Computed values

- aqueous cleavage of the Si-H bond of Si(OSiH3)3-H (a cluster model of silicon's native oxide) by water (helped by F⁻), 3 additional explicit water molecules, 1 M etchant, associative mechanism: LC-ωPBE-D3(BJ)/SMD//B3LYP-D4 (remark: this method missed its lab check; the change with temperature is unreliable) log10(k_Eyring/s⁻¹) per bond at 80 °C with 1 mol/L etchant -3.6
- gaseous Sr(O2CH), name: (formato)strontium: ωB97M-V without VV10//ωB97X-D3(BJ) total dipole moment 1.40 D